Computed values

When the (001) facet of Hf2Mo2C3 [C2/m, #12] (15.6 Å film) is calculated with DFT-r2SCAN, the density of electronic states g(E) within roughly 0.2 eV on either side of the Fermi level is 0.455 states/eV per atom.